Computed values

With r2SCAN+rVV10 on r2SCAN geometries, we obtain for an extra Mg atom in densified amorphous SiO2 (charge +2, Fermi level at mid-gap, mean over cells' lowest sites) (remark: not checked against measurements; the glass is a bond-switching model) a solution energy with bulk magnesium as the reference state of -0.77 eV and a solution energy relative to an isolated Mg atom of -2.59 eV. Calculations on an excess Rh atom in non-crystalline Si3N4 (charge state 0, ground-state site in each structural model, averaged over models) with DD-PBE0 on r2SCAN geometries (remark: not checked against measurements; a learned potential made the glass; the guest binds to a flaw of the glass in some cells) yield a solution energy relative to an isolated Rh atom of -3.22 eV. With RPBE, we obtain for N trapped at a vacancy in Ni (space group Fm-3m) (ferromagnetic, N next to 5 Ni, including the vacancy's formation, N taken from NH3 with release of H2) (remark: not checked against measurements) a solution energy without ZPE correction of 2.90 eV and an E_sol (with ZPE) of 2.50 eV. Calculations on one CO molecule in H-containing amorphous SiOCN (11 at.% H, simulated as Si40O40N18C10H14) (lowest-energy site in one cell, centered 3.05 Å from the nearest atom of the pristine glass, shortest contact C–H 2.34 Å) with r2SCAN on r2SCAN+rVV10 geometries (remark: not checked against measurements; the glass is a bond-switching model; for the intact gas, which may also react with the glass) yield a ΔE_sol (free gas → dissolved state, negative if exothermic) of -0.15 eV. Calculations on a Mo_Ti center in hexagonal Ti5Si3 (pentatitanium trisilicide) (space group P6_3/mcm) (most favorable crystallographically distinct site) with PBEsol on r2SCAN geometries (remark: not checked against measurements) yield a solution energy of Mo relative to bulk Mo and bulk Ti of 0.15 eV. Calculations on an excess Ru atom in non-crystalline Al3O3N (charge state 0, ground-state site in each structural model, averaged over models) with DD-PBE0 on r2SCAN geometries (remark: not checked against measurements; a learned potential made the glass) yield a solution energy relative to an isolated Ru atom of -1.29 eV. With RPBE on r2SCAN geometries, we obtain for a W_Si center in tetragonal MoSi2 (molybdenum disilicide) (space group I4/mmm) (remark: not checked against measurements; may not be converged with the cell's size) a solution energy of W relative to bulk W and bulk Si of 3.46 eV. Calculations on P trapped at a vacancy of Ni in NiSi (space group Pnma) (P next to 5 Ni and 3 Si, one Si atom moved from its own site to a site of Ni, including the vacancy's formation, P taken from P2 gas, removed Ni referred to the pure element) with r2SCAN+rVV10 on rescaled r2SCAN geometries (remark: not checked against measurements) yield a solution energy without ZPE correction of 1.76 eV and a ZPE-corrected solution energy (ZPE from r2SCAN) of 1.79 eV. Calculations on Cl bound to the Ta vacancy in hexagonal TaN (tantalum nitride) (space group P-62m) (most stable of the nonequivalent Ta vacancy sites, Cl with 1 Ta and 6 N neighbors, including vacancy formation, Cl and Ta chemical potentials set by Cl2 gas and pure Ta) with PBEsol on rescaled r2SCAN geometries (remark: not checked against measurements) yield a solution energy without ZPE correction of 5.79 eV and a ZPE-corrected solution energy (ZPE from r2SCAN) of 5.82 eV. Calculations on interstitial Ga in a-SiCN:H with 21 at.% H (charge state 0, ground-state site in each structural model, averaged over models) with r²SCAN (remark: not checked against measurements; the glass is a bond-switching model; the guest binds to a flaw of the glass in some cells; the glass settled further in some cells) yield a solution energy with bulk gallium as the reference state of 0.03 eV and a solution energy relative to an isolated Ga atom of -2.81 eV. With RPBE on r2SCAN geometries, we obtain for an excess Al atom in non-crystalline Ru70Ta30 (atom relaxed after insertion at the largest voids, unweighted mean over sites) (remark: not checked against measurements; a learned potential made the glass) a solution energy with bulk aluminum as the reference state of -0.68 eV and a transition-state solution energy for the easiest hop, relative to bulk aluminum of 0.54 eV. Calculations on Ni on N's site in Nb2N (space group P-31m) (the lowest of the inequivalent sites) with RPBE on r2SCAN geometries (remark: not checked against measurements) yield a dissolution energy of Ni with bulk Ni and N2 as reference states of 4.69 eV. With PBEsol on r2SCAN geometries, we obtain for an Au_i center in cubic TiN (titanium nitride) (space group Fm-3m) (remark: not checked against measurements; it pushes an atom of N off its site) an impurity formation energy of Au with μ_Au = E_bulk(Au) of 12.11 eV. Calculations on an O_i center in orthorhombic RhSi (rhodium silicide) (space group Pnma) (preferred site, O from H2O with H2 evolution) with r2SCAN+rVV10 on rescaled r2SCAN geometries (remark: not checked against measurements) yield a solution energy without ZPE correction of 2.67 eV and a ZPE-corrected solution energy (ZPE from r2SCAN) of 2.46 eV. Calculations on a single Ru impurity in porous organosilicate glass (SiCOH) with methyl groups numbering two-thirds of the Si atoms (charge state 0, ground-state site in each structural model, averaged over models) with PBEsol on r2SCAN geometries (remark: not checked against measurements; the glass is a bond-switching model) yield a solution energy with bulk ruthenium as the reference state of 4.40 eV and a solution energy relative to an isolated Ru atom of -3.37 eV. With PBEsol on r2SCAN geometries, we obtain for magnesium interstitial in amorphous SiBCN with 8% hydrogen (+2 charge state, Fermi level at the middle of the gap, averaged over supercells using the most stable site in each) (remark: not checked against measurements; the glass is a bond-switching model; the guest binds to a flaw of the glass in some cells; the glass settled further in some cells) a solution energy with bulk magnesium as the reference state of -0.97 eV and a solution energy relative to an isolated Mg atom of -2.69 eV. Calculations on one NH3 molecule in amorphous hydrogenated silicon carbide (a-SiC:H) containing 42 at.% hydrogen (Si40C44H60 model) (min.-energy site, 1 cell, d(center–nearest atom) = 2.42 Å in pristine glass, min. contact d(H···H) = 1.77 Å) with PBE0-D3(BJ) on r2SCAN+rVV10 geometries (remark: not checked against measurements; the glass is a bond-switching model) yield a ΔE_sol (free gas → dissolved state, negative if exothermic) of -0.36 eV. With PBEsol on r2SCAN geometries, we obtain for an excess Co atom in non-crystalline Si2N2O (-1 charge state, Fermi level at the middle of the gap, averaged over supercells using the most stable site in each) (remark: not checked against measurements; a learned potential made the glass; the guest binds to a flaw of the glass in some cells; the glass settled further in some cells; this method may prefer other sites) a solution energy with bulk cobalt as the reference state of 2.79 eV and a solution energy relative to an isolated Co atom of -3.04 eV. Calculations on one H2 molecule in Si22C22O33H66 supercell representing low-k OSG (SiCOH) with one terminal methyl per Si (min.-energy site, 1 cell, d(center–nearest atom) = 2.46 Å in pristine glass, min. contact d(H···H) = 2.63 Å) with r2SCAN+rVV10 (remark: not checked against measurements; the glass is a bond-switching model) yield a ΔE_sol (free gas → dissolved state, negative if exothermic) of -0.11 eV and a vibrational zero-point contribution to the solution energy E_sol of 0.06 eV. With PBE0-D3(BJ) on r2SCAN+rVV10 geometries, we obtain for one He atom in a-SiO2 with a low mass density (lowest-energy site in one cell, centered 3.09 Å from the nearest atom of the pristine glass, shortest contact He–O 3.10 Å) (remark: not checked against measurements; the glass is a bond-switching model) a ΔE_sol (free gas → dissolved state, negative if exothermic) of -0.06 eV. With DD-PBE0 on r2SCAN geometries, we obtain for an excess Al atom in non-crystalline AlN (charge state 0, ground-state site in each structural model, averaged over models) (remark: not checked against measurements; a learned potential made the glass; charge or spin leaves the guest in some cells; an electronic state is unsure) a solution energy relative to an isolated Al atom of -2.49 eV. With r2SCAN on r2SCAN+rVV10 geometries, we obtain for one N2 molecule in amorphous Si2N2O (at one cell's lowest site, centred 2.48 Å from the nearest atom of the undisturbed glass, closest contact N to O 2.48 Å) (remark: not checked against measurements; a learned potential made the glass; for the intact gas, which may also react with the glass) a ΔE_sol (free gas → dissolved state, negative if exothermic) of 0.92 eV. With optB86b-vdW on r2SCAN geometries, we obtain for Ru on N's site in Nb4N3 (space group I4/mmm) (the lowest of the inequivalent sites, rich limits set by the pure elements or spontaneous vacancies, ignoring other compounds) (remark: not checked against measurements) a Ru impurity formation energy in the Nb-rich limit, referenced to bulk Ru of 4.66 eV and a Ru impurity formation energy in the N-rich limit, referenced to bulk Ru of 7.34 eV. Calculations on interstitial Li in a-SiOₓ with stoichiometry parameter x = 1.75 (+1 charge state, Fermi level at the middle of the gap, averaged over supercells using the most stable site in each) with r2SCAN+rVV10 on r2SCAN geometries (remark: not checked against measurements; the glass is a bond-switching model) yield a solution energy with bulk lithium as the reference state of -1.10 eV and a solution energy relative to an isolated Li atom of -2.72 eV. With r²SCAN, we obtain for an excess K atom in non-crystalline LaAlO3 (+1 charge state, Fermi level at the middle of the gap, averaged over supercells using the most stable site in each) (remark: not checked against measurements; a learned potential made the glass) a solution energy with bulk potassium as the reference state of -0.81 eV and a solution energy relative to an isolated K atom of -1.65 eV. Calculations on an excess Ir atom in non-crystalline WSi2 (atom relaxed after insertion at the largest voids, unweighted mean over sites) with r²SCAN (remark: not checked against measurements; a learned potential made the glass) yield a solution energy with bulk iridium as the reference state of -1.60 eV. Calculations on ruthenium interstitial in amorphous SiBCN with 8% hydrogen (+1 charge state, Fermi level at the middle of the gap, averaged over supercells using the most stable site in each) with HSE06 on r2SCAN geometries (remark: not checked against measurements; the glass is a bond-switching model; the guest binds to a flaw of the glass in some cells; charge or spin leaves the guest in some cells; the glass settled further in some cells) yield a solution energy relative to an isolated Ru atom of -4.42 eV. With PBEsol on r2SCAN geometries, we obtain for an extra Ru atom in amorphous Ta2O5 (charge 0, mean over cells' lowest sites) (remark: not checked against measurements; a learned potential made the glass) a solution energy with bulk ruthenium as the reference state of 2.46 eV and a solution energy relative to an isolated Ru atom of -5.30 eV. Calculations on an excess Mo atom in non-crystalline HfAl2O5 (+4 charge state, Fermi level at the middle of the gap, averaged over supercells using the most stable site in each) with PBEsol on r2SCAN geometries (remark: not checked against measurements; a learned potential made the glass; the glass settled further in some cells) yield a solution energy with bulk molybdenum as the reference state of 3.12 eV and a solution energy relative to an isolated Mo atom of -4.00 eV. Calculations on a Cu_i center in trigonal V2N (divanadium nitride) (space group P-31m) with optB86b-vdW on r2SCAN geometries (remark: not checked against measurements) yield an impurity formation energy of Cu with μ_Cu = E_bulk(Cu) of 4.73 eV. Calculations on B trapped at a vacancy of Al in Al3Sc (space group Pm-3m) (B next to 4 Al and 4 Sc, including the vacancy's formation, B taken from α-rhombohedral B, removed Al referred to the pure element) with r2SCAN+rVV10 on rescaled r2SCAN geometries (remark: not checked against measurements) yield a solution energy without ZPE correction of 2.30 eV. With RPBE on r2SCAN geometries, we obtain for Pd on Ti's site in TiSi2 (space group Fddd) (remark: not checked against measurements) a solution energy of Pd relative to bulk Pd and bulk Ti of 1.49 eV.